Computed values

When ordered N-for-As substitution (1 per 8 As sites) in gallium arsenide (GaAs) (F-43m) (neutral Ga8As7N cell of symmetry F-43m) is calculated with r2SCAN (remark: good to about 1 Å³), the solute-induced change in volume ΔV per atom of nitrogen, referenced to the pure matrix is -26.0 Å³.